Calculated properties

At the ωB97M-V//ωB97X-D3(BJ) level, the gas-phase dissociative electron attachment e⁻ + Mn(OH)(Me-amd) → Mn(Me-amd) + OH⁻ (Me-amd: N,N'-dimethylacetamidinato) (remark: not checked against measurements) shows a 0 K thermochemical threshold energy of 2.79 eV.
At the ωB97M-V//ωB97X-D3(BJ) level, the gas-phase dissociative electron attachment e⁻ + SbH2(NEt2) → SbH2⁻ + NEt2 (remark: not checked against measurements) shows a 0 K thermochemical threshold energy of 0.64 eV.
At the CCSD(T)//ωB97X-D3(BJ) level, the gas-phase dissociative ionization e⁻ + SnCl3(OEt) → SnCl2(OEt) + Cl⁺ + 2 e⁻ (remark: not checked against measurements) shows a 0 K thermochemical threshold energy of 16.54 eV.
At the CCSD(T)//ωB97X-D3(BJ) level, the gas-phase dissociative electron attachment e⁻ + BCl2(OPh) → BCl2⁻ + OPh (remark: not checked against measurements) shows a 0 K thermochemical threshold energy of 3.57 eV.